{"formula": "Ca4Ag2ZnGa (11-20) surface", "sg": "R-3m", "case": "5.1 Å thick layer", "xc": "GAM", "remark": "doubtful: it includes the strain energy of another functional's geometry", "surface energy per unit area [J m⁻²]": 0.67}
{"formula": "YRh2Zn4 (100) surface", "sg": "P42/mnm", "case": "7.4 Å thick layer", "xc": "BEEF-vdW", "remark": "doubtful: it includes the strain energy of another functional's geometry", "surface energy per unit area [J m⁻²]": 1.33}
{"formula": "TiNbMo", "sg": "P3m1", "case": "(11-20) surface, 6.7 Å film", "xc": "r2SCAN", "surface energy per unit area [J m⁻²]": 2.42}
{"formula": "alpha-polonium (311) surface", "case": "7.0 Å thick layer", "xc": "PBEsol", "surface energy per unit area [J m⁻²]": 0.36}
{"formula": "ThCuAsO (100) surface", "sg": "P4/nmm", "case": "7.9 Å thick layer", "xc": "r²SCAN+rVV10", "remark": "doubtful: it includes the strain energy of another functional's geometry", "surface energy per unit area [J m⁻²]": 1.61}
{"formula": "TiRu6Si5 (010) surface", "sg": "Cmmm", "case": "12.4 Å thick layer", "xc": "r²SCAN+SOC", "remark": "doubtful: it includes the strain energy of another functional's geometry", "surface energy per unit area [J m⁻²]": 1.65}
{"formula": "PtAl4Ge", "sg": "P4/mmm", "case": "(101) surface, 6.9 Å film", "xc": "HSE06", "remark": "doubtful: it includes the strain energy of another functional's geometry", "surface energy per unit area [J m⁻²]": 0.95}
{"formula": "Au5Sn (10-10) surface", "sg": "R32", "case": "7.4 Å thick layer", "xc": "MACE-MPA-0 (machine-learned potential)", "surface energy per unit area [J m⁻²]": 0.58}
{"formula": "ZrCuSi", "sg": "Pnma", "case": "(001) surface, 14.4 Å film", "xc": "PBEsol", "surface energy per unit area [J m⁻²]": 2.52}
{"formula": "HfNbN2", "sg": "Pbcm", "case": "(100) surface, 12.2 Å film", "xc": "r²SCAN+SOC", "remark": "doubtful: it includes the strain energy of another functional's geometry", "surface energy per unit area [J m⁻²]": 2.59}
{"formula": "Hf3NbN4 (11-20) surface", "sg": "R-3m", "case": "4.7 Å thick layer", "xc": "optPBE-vdW", "remark": "doubtful: it includes the strain energy of another functional's geometry", "surface energy per unit area [J m⁻²]": 2.76}
{"formula": "Sc3HfCu2 (110) surface", "sg": "P4mm", "case": "6.7 Å thick layer", "xc": "PBEsol", "surface energy per unit area [J m⁻²]": 1.40}